Computed values

| Formula | Theory | E − E$_{start}$ [eV] |
|---|---|---|
| HfO2: monoclinic HfO2 with 2 Ti and 2 H added, and 2 Hf removed, structure 987b65 | DFT (r2SCAN) | -1.58 |
| Si: silicon with 2 Pt and 2 H added, structure 35f21c | PBEsol | 0.17 |